First-principles data

r2SCAN+D3(BJ) predicts that Se [P3121] (+3% biaxial strain in the (0001) plane, other dimensions held) has a total energy per atom referenced to zero strain of 1.992 meV/atom and an average in-plane stress (tensile positive) of 0.755 GPa.
GFN1-xTB (tight binding) gives Al₄SbPAs₂ [Pm, No. 6] (uniaxially strained by +0.75% along [001]) a total energy per atom referenced to zero strain of 0.278 meV/atom and a stress along the uniaxial loading direction (positive for tension) of 0.516 GPa.
DFT (PBE) predicts that TiSi₂O₆ [C2, No. 5] (+0.75% biaxial strain parallel to (001)) has a total energy per atom referenced to zero strain of 0.373 meV/atom and an average in-plane stress (tensile positive) of 0.510 GPa.
DFT-LDA predicts that BAs [P63/mmc] (+1% biaxial strain in the (0001) plane, other dimensions held) has a total energy per atom referenced to zero strain of 4.945 meV/atom and an average in-plane stress (tensile positive) of 4.532 GPa.
DFT (PBEsol) predicts that AlGaInN₃ [P3m1, No. 156] (uniaxially strained by -2.4% along [0001]) has a total energy per atom referenced to zero strain of 7.381 meV/atom and a stress along the uniaxial loading direction (positive for tension) of -7.771 GPa.
r2SCAN meta-GGA predicts that PbSnTe2 [Pmma] (+0.5% biaxial strain in the (001) plane) has a total energy per atom referenced to zero strain of 0.333 meV/atom and an average in-plane stress (tensile positive) of 0.331 GPa.
DFT (PBEsol) predicts that ZrBaO₃ [I4/mcm, No. 140] (uniaxially strained by -1.5% along [001], zero transverse strain) has a total energy per atom referenced to zero strain of 3.573 meV/atom and a stress along the uniaxial loading direction (positive for tension) of -5.155 GPa.
PET-OMat-S (machine-learned potential) predicts that NiFeB₂ [I4̄m2, No. 119] (-1.2% biaxial strain parallel to (001)) has a total energy per atom referenced to zero strain of 2.909 meV/atom and an average in-plane stress (tensile positive) of -4.936 GPa.
GFN1-xTB (tight binding) predicts that Co4GeSi3 [R3] (-3% biaxial strain in the (10-10) plane) has a total energy per atom referenced to zero strain of 20.17 meV/atom and an average in-plane stress (tensile positive) of -9.661 GPa.
PET-OMAD-S (machine-learned potential) gives VTi₃C₂N₂ [R3̄m, No. 166] (uniaxially strained by +0.8% along [0001]) a total energy per atom referenced to zero strain of 0.656 meV/atom and a stress along the uniaxial loading direction (positive for tension) of 2.873 GPa.
PET-OMAD-S (machine-learned potential) predicts that Ga₃InP₄ [R3m, No. 160] (+0.8% biaxial strain parallel to (112̄0)) has a total energy per atom referenced to zero strain of 1.266 meV/atom and an average in-plane stress (tensile positive) of 1.185 GPa.
CHGNet 0.3.0+D3(BJ) (machine-learned potential) predicts that matlockite-type LaOCl (-1.5% biaxial strain parallel to (001)) has a total energy per atom referenced to zero strain of 2.355 meV/atom and an average in-plane stress (tensile positive) of -1.387 GPa.